monoclinic ZrO2 (P21/c), Hf on Zr's site next to interstitial O, charge +1, spin 1/2, about C1 symmetry, nucleus: Zr with 8 O at 2.10 to 2.30 Å, 2.19 Å from the atom with the most spin
functional: HSE06 hybrid DFT
remark: this charge is never the stable one; the isotropic part is numerically unsure by about 3 MHz; the isotropic part lacks core polarization
A(⁹¹Zr) principal value (smallest in magnitude): 9.08 MHz
zirconium-91 principal hyperfine coupling (intermediate in magnitude): 9.73 MHz
⁹¹Zr hyperfine interaction tensor eigenvalue of greatest magnitude: 10.2 MHz